Simulation summary

gaseous Cu(nacnac)(CO), name: carbonyl(N,N'-dimethyl-2,4-pentanediiminato)copper by ωB97X-D3(BJ) → copper–nitrogen distance (centre to ligand) 1.933 Å, copper–carbon distance (centre to ligand) 1.815 Å, min ∠C-Cu-N 129 °, maximum C-Cu-N angle 130 °, angle N-Cu-N 101 °
Co65Al35 in amorphous form, melt-quenched, begun with parallel moments by LDA on PBEsol geometries (remark: one sample is partly crystalline; a learned potential made the glass) → Fermi-level density of states 1.2 states/(eV atom)
amorphous-phase Ga2O3, O atom (neighbours Ga at 1.81 Å (which has 4 O), Ga at 1.84 Å (5 O), Ga at 1.90 Å (5 O)), quenched, defect-free, sample ID 1, 1 eV broadening applied, energy calibrant: measured ZnO peak by r2SCAN with a full core hole (remark: not checked against measurements; a learned potential made the glass) → O K-edge XAS peak cross-section (1st of 2 peaks) 1.41 Mb, peak absorption cross section at the oxygen K edge (2nd peak out of 2) 0.72 Mb
AlH(CH3)2F(ads) → AlH(CH3)F(ads) + CH3(ads) on RuAl(100) with Al termination by harmonic transition-state theory on r2SCAN+rVV10//rev-vdW-DF2 (remark: the same calculation in rev-vdW-DF2 missed its lab check on barriers; an earlier saddle may be higher) → lg(k_fwd/s⁻¹) at 200 °C 4.7, lg(k_fwd/s⁻¹) at 300 °C 6.1, lg(k_fwd/s⁻¹) at 400 °C 7.0, common logarithm of the rate constant of the back reaction in s⁻¹ per site, at 300 °C and unit coverages 6.6
wurtzite GaN with 16.7% Ca and 8.33% Nb on the cation sublattice, zero stress, one Ga36Ca8Nb4N48 special quasirandom structure (SQS) by r2SCAN+rVV10 (remark: not checked against measurements) → electromechanical coupling factor kt² 3.9 %
O interstitial in amorphous In-Ga-Zn-O (In:Ga:Zn = 1:1:4), at a site where it rests at charge 0 as a peroxide ion, with O bonded to Zn at 2.09 Å, Zn at 2.48 Å, In at 2.58 Å, and O bonded to Zn at 2.07 Å, In at 2.20 Å, In at 2.23 Å by HISS (remark: a learned potential made the glass; not checked against measurements, and a related check on crystals missed; a single hole may be bound too weakly; one site in one model) → effective correlation energy U_eff -0.26 eV
the aqueous conversion of [HfCl4(H2O)2] (octahedral, singlet) to [HfCl4(H2O)3] (pentagonal bipyramidal, singlet), balanced by liquid water by ωB97M-V/SMD//B3LYP-D4 with 12 explicit outer waters and a learned potential's vibrations (remark: not checked against measurements; unsure by about 10 kJ/mol) → standard Gibbs free energy change at 25 °C 13.0 kJ mol⁻¹
gas-phase dissociative electron attachment e⁻ + BuPO3H2 → CH3CH2CH2CH2PO2OH + H⁻, parent molecule: butylphosphonic acid by CCSD(T)//ωB97X-D3(BJ) (remark: not checked against measurements) → thermochemical onset at 0 K 4.19 eV
amorphous InGaZnO4 (cooled at 3 K/ps), O atom (bonded to 1 In, 1 Ga and 1 Zn; 3.16 Å from the defect) at an O vacancy holding one H (charge +1; as H on metal; the missing O was bonded to 3 In; nearest metals In at 2.1 Å, In at 2.1 Å, In at 2.2 Å, Zn at 2.9 Å and Ga at 3.4 Å) by r²SCAN (remark: not checked against measurements; a learned potential made the glass; without the cell's charged background, about 0.2 eV higher per unit of positive charge; with the core hole its sign may differ) → initial-state O 1s core-level shift (CLS) from the mean O binding energy in the defect-free film -0.12 eV, defect-induced initial-state shift in the O 1s binding energy of the same atom 0.18 eV
N2O(ads) → N2(ads) + O(ads) on the Ir(111) surface by r2SCAN+rVV10//rev-vdW-DF2 (remark: the same calculation in rev-vdW-DF2 missed its lab check) → ETS − EIS, with the adsorbed reactant as initial state 0.05 eV, ETS relative to the gas-phase reactant -0.70 eV
Al3Nb (space group #139), off-stoichiometric, +0.2 at.% Al, Strukturbericht D0_22 by RPBE + dilute-defect thermodynamics (remark: the same calculation in r2SCAN missed its lab check on diffusion in compounds; a lower path may exist) → effective diffusion activation energy parallel to c at 300 °C, divacancy mechanism, including formation and migration terms 5.38 eV
gas-phase dissociation Ga(SMe)3 → Ga(SMe)2 + SMe by ωB97M-V//ωB97X-D3(BJ) (remark: not checked against measurements) → bond cleavage energy at 0 K 3.33 eV
adsorbed HCOO on the (111) surface of molybdenum, slab cell with a surface area of 1.2 nm² by rev-vdW-DF2 (remark: the surface itself rearranges; a forced packing, past saturation) → Ē_f per adsorbate (θ = 12.5 nm⁻², zero of energy: H2O(g), CH4(g), H2(g)) 1.17 eV
an O vacancy holding one H in amorphous In-Zn oxide (In:Zn = 1:1), charge +1, with H bonded to In at 1.79 Å, In at 2.29 Å, and 2.93 Å from the nearest O by r²SCAN (remark: a learned potential made the glass; this method's wavenumbers just missed their lab check) → frequency of the highest harmonic H mode 1517 1/cm, Bader net charge on hydrogen -0.43 e
gaseous Ti(CF3)(OMe)2, name: dimethoxo(trifluoromethyl)titanium by ωB97M-V//ωB97X-D3(BJ) (remark: not checked against measurements; spin-contaminated) → electron affinity (adiabatic, anion rearranged) 2.42 eV
TaPt2 (space group #63), structure relaxed with r2SCAN, axes chosen so that a > b > c by r2SCAN + spin-orbit coupling + Boltzmann transport with a constant mean free path (remark: the same calculation in r2SCAN missed its lab check) → 295 K ordinary Hall coeff. (low field, B along a, − for electrons, + for holes) 2.83 ×10⁻¹⁰ m³/C, ordinary Hall effect (OHE) coefficient in a weak b-axis magnetic field at 295 K (negative for electrons) -0.482 ×10⁻¹⁰ m³/C, low-field ordinary Hall coefficient RH at 295 K for B ∥ c 1.18 ×10⁻¹⁰ m³/C, ordinary Hall effect (OHE) coefficient averaged over orientations at 295 K (weak field, negative for electrons) 1.18 ×10⁻¹⁰ m³/C
WCl2(ads) → WCl(ads) + Cl(ads) on the W(110) surface by harmonic transition-state theory on optB88-vdW//rev-vdW-DF2 (remark: the same calculation in rev-vdW-DF2 missed its lab check on barriers) → lg(k_fwd/s⁻¹) at 200 °C 5.3, lg(k_fwd/s⁻¹) at 300 °C 6.7, lg(k_fwd/s⁻¹) at 400 °C 7.7, common logarithm of the rate constant of the back reaction in s⁻¹ per site, at 300 °C and unit coverages 7.0
ionizing electron collision that splits a free GeO molecule to give O + Ge⁺ + 2e by CCSD(T)//ωB97X-D3(BJ) (remark: not checked against measurements) → thermochemical onset at 0 K 14.59 eV
rearranged form of bare β-Si3N4(0001), recoil ejection of N from the surface, N knocked outward at 0° to the surface normal, starting 0.46 Å below the highest atom, 3 N-Si bonds to the substrate, 1.50 nm² supercell at 0 K by r2SCAN molecular dynamics (remark: not checked against measurements) → recoil ejection threshold 11.5 eV, ratio of the recoil energy threshold to the removal energy with atoms held fixed 1.23
m-ZrO2(-111) surface hydroxylated with 4.5 bridge-bonded OH per nm², reaction O-H* + ZrCp(NMe2)3 → O-Zr(NMe2)3* + CpH (first ligand exchange), in-plane supercell area 1.33 nm² by r2SCAN+rVV10 (remark: this method missed its lab check on barriers; a higher saddle may lie on the way; the saddle covers only a later part of the step) → activation energy relative to the initial point of the path 0.26 eV, TS energy vs. separated reactants -2.26 eV, barrier for the back reaction of the adsorbed products 0.69 eV, overall reaction barrier, maximum energy rise from any state to a subsequent state, including product desorption 0.69 eV
CH3C(CH)CH3/Ru(10-15) by rev-vdW-DF2 → net adsorbate charge (Bader partitioning of the electron density) -0.38 e, work function change upon adsorption at one adsorbate per 1.35 nm² -0.43 eV, upper end of the adsorbate's harmonic vibrational spectrum 3006 1/cm
single Cu atom on free-standing monolayer 1H-MoS2 doped with O at both S sites of one column by rev-vdW-DF2 on r2SCAN+rVV10 geometries (remark: the same calculation in r2SCAN+rVV10 missed its lab check; a site away from the opening is lower) → E_ads at the most favorable site, referenced to the isolated atom, positive for binding 1.22 eV, energy relative to an adatom on the pristine sheet at its deepest site 0.13 eV
hydrogenated amorphous silicon carbonitride (SiCN:H) with 39% H (modelled as Si36N22C28H54), one H2O molecule, at one cell's bottleneck, centred 1.24 Å from the nearest atom of the undisturbed glass, closest contact H to N 1.76 Å by transition-state theory on r2SCAN+rVV10 (remark: not checked against measurements; the glass is a bond-switching model; may hold only below about 10^3 Pa; for the intact gas, which may also react with the glass; uncertain by an order of magnitude or more; a real film may be far more permeable) → log_10 of the 25 °C dilute-gas permeability through that cell, expressed in mol s⁻¹ m⁻¹ Pa⁻¹ -30.0
amorphous Al2O3 with 7.2 OH per nm², MoCl5 adsorbed on a full inhibitor layer of (dimethylamino)dimethyl(octyl)silane (bound by SiMe2(nOct)(NMe2) + H* → SiC10H23* + C2H7N; 2.7 per nm²), less one molecule per cell,, 1.11 nm² cell, gas at 10 Pa by transition-state theory on rev-vdW-DF2//r2SCAN+rVV10 (remark: not checked against measurements; energies may be too low, as the slab itself rearranged; it binds more strongly between the inhibitors; one patch of a glass that a learned potential made; rates may be too high at low temperature; the slab has a lower form; with estimated vibrations) → log10 of the equilibrium fractional coverage by the intact molecule at 400 °C, ignoring reactions -7.9
pair of neutral N and Tc atoms in vacuum, lowest state found, V(r)/(Z_1Z_2e²/4πε_0r) by scalar-relativistic r2SCAN (remark: not checked against measurements; r2SCAN's free Tc atom has a configuration that isn't the lowest in CCSD(T)) → φ(r = 1.3 Å) -0.000278, φ(r = 1.4 Å) -0.00118
CaPt5 (space group #191) by r²SCAN (remark: not checked against measurements) → EPC constant λ 0.376, transport e-ph coupling strength in the a direction, λtr,a 0.416, λtr along the c axis 0.401, logarithmically averaged phonon energy ħω_log 9.78 meV
AlHI(a) → AlH(a) + I(a) on the Al-terminated (110) face of Al3Ta by rev-vdW-DF2 (remark: this method puts whole depositions too far uphill) → reaction energy with each species adsorbed separately 0.34 eV
clean TiN(100), ordered monolayer of the thiol C11H24S (R-SH → RS* + ½ H2, R = undecyl), molecules packed at 3.74 per nm², 1 to a cell by rev-vdW-DF2 (remark: this kind of calculation missed its lab check) → adlayer thickness from the outermost atom of the uncoated surface to that of the adsorbates, disregarding hydrogen 10.6 Å
gas-phase reaction AlH2Me → AlHMe + H by PBE0-D3(BJ) (remark: not checked against measurements) → bond-breaking enthalpy at 298 K 334.2 kJ mol⁻¹, ΔS_rxn at 298 K and 1 bar 122 J/(mol K)
wet-etch step in which aqueous OH⁻ breaks the Ta-O bond of the Ta2O5 cluster model TaO(OH)2-OTaO(OH)2, reactants plus 3 explicit H2O, etchant conc. 1 M, hydrolysis route by ωB97M-V/SMD//B3LYP-D4 (remark: this method missed its lab check; includes the metal's uptake of water; the metal may hold too few waters; forms with a further bridge, which can be much lower, were left out) → electronic energy of the reactant complex relative to the isolated reactants -202.5 kJ mol⁻¹, ΔE‡ for Ta–O cleavage relative to separated reactants -131.0 kJ mol⁻¹, E_elec(PC) rel. to isolated reactants -157.6 kJ mol⁻¹
AlMe2Cl adsorbed on InP(100)-(2×2), ending in P dimers with one H each, adsorbed without dissociation, 0.72/nm² by ωB97M-V//r2SCAN+rVV10 (remark: not checked against measurements; at best metastable, as a reacted form is lower in r2SCAN+rVV10) → ΔE_ads relative to ½ [Al(CH3)2Cl]2(g) -0.75 eV
(CH3)3CNH2 adsorbate on the mixed molybdenum/nitrogen termination of beta-Mo2N(001) by detailed balance with unit sticking on r2SCAN+rVV10//rev-vdW-DF2 (remark: the same calculation in rev-vdW-DF2 missed its lab check on binding energies) → log10 of the desorption rate constant in s⁻¹ at 200 °C -0.5, log10 of the desorption rate constant in s⁻¹ at 300 °C 2.5, log10 of the desorption rate constant in s⁻¹ at 400 °C 4.7